First-principles data

1. MnTe (space group I$\bar{4}$m2, #119): optB86b-vdW calculated band gap 1.06 eV; vs expt.: MnTe (B8, P63/mmc): optical gap = 1.3 eV